Simulation summary

[r2SCAN meta-GGA] Nb₁₄WFe (P4/mmm, #123), neutral Nb vacancy (V_Nb) (site 4 of 5), 32-atom cell, from the pure elements: defect formation enthalpy ΔHf = 2.49 eV